rev-vdW-DF2//r²SCAN+rVV10 predicts that the reaction OH(surface) + HBr(g) → Br(surface) + H2O(g) on hydroxylated (0001) surface of wurtzite ZnO with 5.6 nm⁻² bridging OH, after Br-for-OH exchange of 3.7 nm⁻² (surface area of 1.08 nm² per cell) (remark: not checked against measurements; the polar slab has an unscreened field) has an average reaction energy from zero to this coverage of -1.23 eV and an average reaction energy from 1.9 per nm² to this coverage of -1.15 eV. r²SCAN predicts that an O atom (bonded to 2 In and 1 Ga; 1.78 Å from the defect) at interstitial H (charge +1; as a hydroxyl; nearest metals In at 2.6 Å, In at 2.6 Å, In at 2.9 Å, Ga at 3.1 Å and In at 3.1 Å) in reduced-density amorphous InGaZnO4 (ρ = 5.24 g cm⁻³) (remark: such values missed their lab check; a learned potential made the glass) has a C_Q(¹⁷O) of 3.52 MHz and an asymmetry parameter of the nuclear quadrupole interaction of 0.25. PBEsol gives anatase TiO2 co-doped with 1 La and 1 Sb on Ti sites per 8 formula units (most stable of the configurations tested, unstressed P1 structure, axes as in ideal anatase with a ≤ b, single-domain constant-strain values at 0 K) (remark: the same calculation in r2SCAN+rVV10 missed its lab check; the cell is polar, so this may be a frozen ferroelectric's response) a Tr(ε_static)/3 of 39.9, a static ε_r (E ∥ a) of 26.3, a static dielectric constant along b of 70.7 and a static dielectric constant along c of 22.8. HSE06 predicts that a S-on-Sb substitution (SSb) in AlSb (space group F-43m, #216) (remark: this method missed its lab check on levels) has a no-phonon line energy for hole trapping by the defect in charge state 0 of 1.50 eV, a lattice relaxation energy for hole capture by the 0 charge state of 0.11 eV, an average vibrational quantum for hole capture by a center of charge 0 of 31 meV, a lower limit on the Huang–Rhys factor for hole capture by a center of charge 0 of 3.6, a classical activation barrier to radiationless hole capture at a centre of charge 0 of 4.19 eV and an emission maximum assuming radiative hole capture by a center of charge 0 of 1.38 eV. RPBE on r²SCAN geometries predicts that Al_W in a-Ta40W35Si25 (unweighted average over sites) (remark: not checked against measurements; a learned potential made the glass; only 1 site gave a value; sites were chosen for an easy hop of the host's atom) has a solute–vacancy binding energy for an adjacent W vacancy (positive = attraction) of 0.04 eV, a hopping barrier to a neighbouring vacant W site of 1.64 eV and a vacancy-hop activation energy relative to W self-diffusion (migration barrier difference minus binding energy) of -0.98 eV. r²SCAN-D4//ωB97X-D3(BJ) predicts that the gas-phase dissociative ionization e⁻ + AlPhCl → AlPh⁺ + Cl + 2 e⁻ (remark: not checked against measurements) has an E_th (thermochemical, 0 K) of 11.26 eV. r²SCAN gives an H atom (neighbours Zn at 1.65 Å (which has 3 O), Zn at 1.72 Å (3 O); nearest O at 2.82 and 2.86 Å) at an O vacancy holding one H (charge +1; as H on metal; the missing O was bonded to 1 In, 1 Ga and 2 Zn; nearest metals Zn at 2.0 Å, Zn at 2.0 Å, In at 2.5 Å, Ga at 2.9 Å and Ga at 3.2 Å) in amorphous multicomponent oxide with In, Ga and Zn cations in a mole ratio of 3:1:2 (remark: such values missed their lab check, which had only other elements; a learned potential made the glass) a C_Q (e²qQ/h) of ²H of 0.046 MHz and an asymmetry parameter of the nuclear quadrupole interaction of 0.80. PBEsol + dilute-defect thermodynamics predicts that Pd2Si (space group P-62m, #189) (0.2 at.% Pd-rich) (remark: the same calculation in r2SCAN missed its lab check on diffusion in compounds; a lower path may exist; the crystal distorts easily, so it may depend on the cell) has an apparent c-axis diffusion activation energy at 300 °C, Si antisite–vacancy complex mechanism, formation plus migration of 6.53 eV. LAK + Boltzmann transport with a constant mean free path predicts that Li2PdAl (space group F-43m, #216) (structure optimized with r2SCAN) (remark: the same calculation in r2SCAN missed its lab check; the mean Hall coefficient's sign depends on the scattering that is assumed) has a weak-field ordinary Hall coefficient at 295 K of -0.045 ×10⁻¹⁰ m³/C. B2GP-PLYP-D3(BJ)//ωB97X-D3(BJ) predicts that gaseous ZrF2Cl2 (name: dichlorodifluorozirconium) (remark: not checked against measurements) has an adiabatic ionization energy (AIE) of 11.42 eV, a vertical first electron affinity of 0.19 eV, an adiabatic electron affinity of 1.12 eV and a vertical detachment energy of the anion of 2.09 eV. LDA on r²SCAN+rVV10 geometries predicts that a freestanding Al2O3 thin film with (100) surfaces and 6 cation layers derived from the bulk θ structure (C2/m) (Miller indices referred to a 11.8 × 2.9 × 5.6 Å cell, under -2% biaxial strain, clean surfaces) (remark: not checked against measurements) has a γ_surf (mean of both faces, relative to the equally strained crystal) of 0.84 J/m^2, an energy relative to the bulk α (corundum, R-3c) phase without strain of 279.9 meV per cation, an energy of the equally strained crystal that it was cut from relative to the bulk α (corundum, R-3c) phase without strain of 143.1 meV per cation and a magnitude of the vacuum-level step across the film of 0.00 eV. r²SCAN+rVV10 predicts that W on S's site in free-standing monolayer WS2 (2H) under 2% biaxial compression (remark: the same atoms are lower as another defect; not checked against measurements) has a formation energy of the uncharged defect relative to body-centred cubic tungsten and alpha-sulfur of 6.78 eV, a formation energy of the neutral defect under W-rich conditions of 5.53 eV and a formation energy of the neutral defect under S-rich conditions of 9.29 eV. LC-ωPBE-D3(BJ)/SMD//B3LYP-D4 with no outer waters gives the aqueous conversion of [Ru(NH2OH)2(H2O)4]³⁺ (octahedral, doublet, ligand bound by 1 O on N and 1 amine N, protonated at O on N and amine N) to [Ru(NH2OH)2(H2O)4]³⁺ (octahedral, doublet, ligand bound by 2 O on N, protonated at amine N ×2) (ligand, in any protonation state: hydroxylamine) (remark: not checked against measurements) a standard free energy change ΔG° at 25 °C of 3.1 kJ mol⁻¹. r²SCAN+rVV10 predicts that CoCp2 adsorbed on bare Rh(111) (molecular adsorption, coverage 1.01 nm⁻²) (remark: this method missed its lab check; the clean slab may have lower forms) has an E_slab+ads − E_slab − E_ads,free of -2.06 eV. r²SCAN ΔSCF gives an In atom (with a share of the trapped electrons; neighbours O at 2.14, 2.15, 2.17, 2.18 and 2.27 Å; nearest metal In at 3.12 Å; 2.39 Å from the defect) at an O vacancy (charge 0; the missing O was bonded to 3 In; nearest metals In at 1.9 Å, In at 2.4 Å, In at 3.1 Å, In at 3.7 Å and In at 3.8 Å) in In2O3 (amorphous) (remark: not checked against measurements; a learned potential made the glass; the structure isn't a minimum in HSE06; it may ionize in a larger cell; includes a lasting rearrangement of the glass) an In 3d core-level binding energy shift relative to the In average in the defect-free film of -0.12 eV. transition-state theory on optB88-vdW//r²SCAN+rVV10 gives the reaction OH* + BuSH → SBu* + H2O (BuSH = butanethiol) on H/O/TiN(111) with a full O layer on the next-layer N sites and an H:O ratio of 1:3, H sitting on O (lateral cell area 0.93 nm², under 10 Pa of gas) (remark: r2SCAN+rVV10 missed its lab check on sticking probabilities) an Arrhenius activation energy of the surface reaction starting from the adsorbed state at 250 °C of 2.99 eV, a log10[k(250 °C)/s⁻¹] for the adsorbed precursor state reacting of -16.7, a log10 of the reverse rate constant in s⁻¹ at 250 °C of -8.5 and a log10 of the reactive sticking coefficient at 250 °C of -26.1. one-shot HSE06 on r²SCAN+rVV10 orbitals and geometries predicts that a free-standing (110) slab of monoclinic (P21/c) ZrO2 with 8 cation layers (uncapped, biaxial strain: -1.5%) (remark: not checked against measurements; the k-mesh can miss a band edge) has a χ (bulk CBM, two-surface average) of 1.44 eV. r²SCAN+rVV10 with PBEsol's Born charges and ε∞ predicts that a (001)-oriented SrTiO3/CaHfO3 perovskite superlattice (1 and 1 cation planes in turn, stress-free, space group Pc, pseudocubic axes a ≤ b, single domain at 0 K and fixed strain) (remark: this method missed its lab check; the cell is polar, so this may be a frozen ferroelectric's response; omits the quantum motion that keeps real SrTiO3 non-polar) has an ε_r (E ⊥ layers, between ±1 MV/cm) of 51.7, a polarization induced by 1 MV/cm (normal to the layers, in the stiffer sense) of 4.30 μC/cm², an energy density stored at 1 MV/cm (normal to the layers, in the stiffer sense) of 2.10 J/cm³, a polarization induced by 1 MV/cm (normal to the layers, in the softer sense) of 4.67 μC/cm² and an energy density stored at 1 MV/cm (normal to the layers, in the softer sense) of 2.36 J/cm³. rev-vdW-DF2//r²SCAN+rVV10 predicts that the reaction H* + H* → H2(g) (recombinative desorption) at neighbouring atoms of two dimers in one row (Si-H and Ge-H) on unrelaxed (coherent) Si0.75Ge0.25(001)-(2×1) layer with the in-plane lattice of Si, −1.0% strain, H-terminated surface (A = 2.36 nm² per surface cell) (remark: not checked against measurements; one random arrangement of the alloy) has a ΔE to the non-interacting products (reaction energy) of 1.91 eV, a reaction energy to the adsorbed products, before desorption of 1.82 eV and a ΔE_des of the gaseous product of 0.09 eV. r²SCAN+rVV10//rev-vdW-DF2 predicts that the reaction HCOOH* → HCO* + OH* on Ru(0001) precovered with 1.3 PhEt per nm² (1.59 nm² cell, PhEt: ethylbenzene) (remark: the same calculation in rev-vdW-DF2 missed its lab check on clean surfaces' barriers; any barrier to entering the layer is left out) has a transition-state energy referenced to the vapor-phase reactant of -0.76 eV. B2GP-PLYP-D3(BJ)//ωB97X-D3(BJ) gives the gas-phase dissociative ionization e⁻ + Ir(C5Me5)(cod) → Ir(cod) + C5Me5⁺ + 2 e⁻ (cod: 1,5-cyclooctadiene) (remark: not checked against measurements) an E_th (thermochemical, 0 K) of 12.17 eV. r²SCAN+rVV10 gives the reaction Si-Si + NH3 → Si-NH2 + H-Si of one molecule with one Si-Si bond in hydrogenated a-Si containing 10 atomic percent hydrogen (represented by H12Si108) (at one 2.45 Å bond picked for a low product, with the attacked Si bonded to 1 H and 3 Si, and the leaving Si to 4 Si at angles of 109°, 119° and 122° to the bond, with the molecule beside it, before it reacts) (remark: a learned potential made the glass; other bonds change too) an interatomic distance between the attacked and leaving silicon atoms of 2.47 angstrom, a distance between the attacked Si and the N of the molecule of 3.64 angstrom, a distance between the N of the molecule and the transferred H of 1.02 angstrom and a distance d(Si–H) between the leaving and transferred atoms of 5.87 angstrom. ωB97M-V//ωB97X-D3(BJ) gives the gas-phase dissociative electron attachment e⁻ + i-C3F7CN → CF3CFCN⁻ + CF3 (parent molecule: heptafluoroisobutyronitrile) (remark: not checked against measurements) an E_th (thermochemical, 0 K) of 0.81 eV. PBE0-D3(BJ)//ωB97X-D3(BJ) gives the gas-phase dissociative electron attachment e⁻ + Si(NMe2)2(OiPr) → Si(NMe2)2 + OiPr⁻ (remark: not checked against measurements) an E_th (thermochemical, 0 K) of 1.33 eV. optB88-vdW//rev-vdW-DF2 predicts that the Mo(CH3)Cl4 + H → MoCl4 + CH4 reaction with all species adsorbed on Mo(321) (remark: this method puts whole depositions too far uphill) has a ΔE_rxn (species adsorbed separately) of -0.24 eV. HSE06 gives interstitial H near the a-SiO2/a-InGaZnO4 interface in structure model 2 (depth of 5.0 Å in amorphous SiO2 from interface 2, 1 O neighbor(s) in charge state +1, 1 Si neighbor(s) in charge state -1) (remark: one site in one model) a total spin magnetisation in charge state -1 of 0.00 Bohr magnetons, a shortest bond length of the H atom, to Si, charge state -1 of 1.457 angstrom and a q_IAO(H), charge state -1 of -0.18 e. r²SCAN gives the recoil ejection of H from the surface of Si0.5Ge0.5(100)-(2×1):H surface with one H bonded to each dimer atom (primary knock-on atom H in the topmost position, 1 H–Ge bond to the slab, directed along the normal toward vacuum, 1.22 nm² cell, 0 K) (remark: not checked against measurements) an unrelaxed removal energy of neutral H (all atoms fixed) of 3.17 eV. CCSD(T)//ωB97X-D3(BJ) predicts that the gas-phase dissociative ionization e⁻ + EtCpH → EtCp + H⁺ + 2 e⁻ (parent molecule: 1-ethylcyclopentadiene) has an E_th (thermochemical, 0 K) of 17.06 eV. RPBE + harmonic transition-state theory on rescaled r²SCAN geometries and vibrations predicts that interstitial He diffusion in RuAl (space group Pm-3m, #221) (remark: not checked against measurements; the barrier differs much at the rougher settings that chose the path; most of the impurity would be trapped at vacancies, so a measured diffusivity would be lower) has a common logarithm of the diffusion constant in m² s⁻¹ at 100 °C of -11.6, a common logarithm of the diffusion constant in m² s⁻¹ at 400 °C of -9.3, a common logarithm of the diffusion constant in m² s⁻¹ at 800 °C of -8.2, an activation energy for diffusion from the Arrhenius slope at 400 °C of 0.39 eV and a log₁₀[D₀/(m² s⁻¹)] at 400 °C of -6.3. ωB97M-V/C-PCM//B3LYP-D4 predicts that the aqueous cleavage of the Si-O bond of Si(CH3)3-OSiH3 (a cluster model of a low-k organosilicate) by water (helped by NH4⁺) (extra explicit H2O: 3, etchant: 1 mol/L, pathway: direct, no adduct) (remark: this method missed its lab check) has a Gibbs free energy barrier at 25 °C (largest rise from the reactants or any preceding minimum) of 124.9 kJ mol⁻¹ and a log10 of the pseudo-first-order Eyring rate constant per bond in s⁻¹ at 25 °C and 1 mol/L etchant of -9.1. HSE06 predicts that Al on Si's site next to C on N's site in beta-Si3N4 (space group P63/m) (charge +1, spin 1/2, on the N site with 3 Si at a mean 1.73 Å, about C1 symmetry, nucleus: Si with 4 N at 1.67 to 1.96 Å, 2.86 Å from the atom with the most spin) (remark: the isotropic part lacks core polarization) has an isotropic HFCC of ²⁹Si of -29.0 MHz and an anisotropic ²⁹Si hyperfine constant b (A∥ = a + 2b) of -3.70 MHz. r²SCAN+rVV10 on rescaled rev-vdW-DF2 geometries predicts that the NbSi2(10-12) slab with one Ti atom substituted at the Nb site 4.1 Å below its Si-terminated surface (remark: the same calculation in rev-vdW-DF2 missed its lab check on pure metals) has an E_sub (Ti replacing Nb, solid Ti and Nb as references) of 0.11 eV.